Simulation summary

Ti4Cr2AlC5 in P63/mmc by r²SCAN => ρ_calc 4.90 g cm⁻³, energy relative to competing phases 4 meV/atom, E_coh per atom 6.32 eV per atom, Fermi-level density of states 0.21 per eV per atom
A15 W3Si in Pm-3n by r²SCAN => ρ_calc 16.22 g cm⁻³, E_coh per atom 7.20 eV per atom, Fermi-level density of states 0.382 per eV per atom [expt.: density 16.2 g/cm³ (X-ray)]
Hf5Nb3 in Pmmn by r²SCAN => ρ_calc 11.71 g cm⁻³, energy relative to competing phases 23 meV/atom, E_coh per atom 6.37 eV per atom, Fermi-level density of states 0.94 per eV per atom
LaYSiS5 in P21/c by r2SCAN+rVV10 => ρ_calc 4.08 g cm⁻³, energy relative to competing phases 95 meV/atom, E_coh per atom 5.38 eV per atom
LiPb4MnTa5S11 in P3m1 by r2SCAN+rVV10 => ρ_calc 7.99 g cm⁻³, energy relative to competing phases 23 meV/atom, E_coh per atom 5.32 eV per atom, Fermi-level density of states 0.21 per eV per atom
MnFeF6 in C2/c by r2SCAN+U => ρ_calc 2.69 g cm⁻³, energy relative to competing phases 43 meV/atom
SrTi3O4 in Ccc2 by r2SCAN+U => ρ_calc 4.68 g cm⁻³, energy relative to competing phases 228 meV/atom
SbB2CO6 in P1 by r2SCAN+rVV10 => ρ_calc 3.38 g cm⁻³, energy relative to competing phases 78 meV/atom, E_coh per atom 5.92 eV per atom, Fermi-level density of states 0.05 per eV per atom
AuSn2SiAs3 in R3m by r2SCAN+rVV10 => ρ_calc 6.30 g cm⁻³, energy relative to competing phases 162 meV/atom, E_coh per atom 3.49 eV per atom, Fermi-level density of states 0.26 per eV per atom
Al2WO5 in P-1 by r²SCAN => ρ_calc 6.02 g cm⁻³, E_coh per atom 6.47 eV per atom
Ti2AsF in Pc by r2SCAN+rVV10 => ρ_calc 5.18 g cm⁻³, energy relative to competing phases 101 meV/atom, E_coh per atom 5.25 eV per atom, Fermi-level density of states 0.53 per eV per atom
ThCo3 in R-3m by r²SCAN => ρ_calc 11.17 g cm⁻³, energy relative to competing phases 52 meV/atom, E_coh per atom 5.08 eV per atom, Fermi-level density of states 0.70 per eV per atom
ZnHfF6 in Pmn21, without spin polarization by r²SCAN => ρ_calc 5.99 g cm⁻³, E_coh per atom 5.12 eV per atom
Nb4Si in P21/m by GGA-PBEsol => ρ_calc 7.90 g cm⁻³, Fermi-level density of states 0.76 per eV per atom [expt.: Nb4Si (phase not stated): density 8.01 g/cm³ (pycnometric)]
AgTiNbO5 in P21/c by r²SCAN => ρ_calc 4.98 g cm⁻³, energy relative to competing phases 12 meV/atom, E_coh per atom 6.07 eV per atom
Ba2GeS4 in Pnma by r²SCAN => ρ_calc 4.10 g cm⁻³, energy relative to competing phases 18 meV/atom, E_coh per atom 4.52 eV per atom [expt.: density 4.15 g/cm³ (orthorhombic)]
Ir2OsO6 in P42/mnm by GGA-PBEsol => ρ_calc 11.76 g cm⁻³, energy relative to competing phases -9 meV/atom, Fermi-level density of states 0.33 per eV per atom
Sr3LaWN5 in P21/c by r²SCAN => ρ_calc 5.93 g cm⁻³, energy relative to competing phases 50 meV/atom, E_coh per atom 5.33 eV per atom
CaMg15Si8 in F-43m by r²SCAN => ρ_calc 2.00 g cm⁻³, E_coh per atom 2.92 eV per atom
ZrTaN3 in Cm by r²SCAN => ρ_calc 9.02 g cm⁻³, energy relative to competing phases 47 meV/atom, E_coh per atom 7.08 eV per atom
Mg3Si2S6 in P-31c by r2SCAN+rVV10 => ρ_calc 2.47 g cm⁻³, E_coh per atom 4.30 eV per atom
CoAuSe2 in R-3m by r2SCAN+rVV10 => ρ_calc 8.86 g cm⁻³, E_coh per atom 3.80 eV per atom, Fermi-level density of states 0.068 per eV per atom
ScHfPt6 in R-3m by r²SCAN => ρ_calc 18.12 g cm⁻³, energy relative to competing phases 30 meV/atom, E_coh per atom 6.68 eV per atom, Fermi-level density of states 0.58 per eV per atom
Sr10Ni5O19 in C2/m by r²SCAN => ρ_calc 5.52 g cm⁻³, energy relative to competing phases 30 meV/atom, E_coh per atom 5.05 eV per atom, Fermi-level density of states 0.16 per eV per atom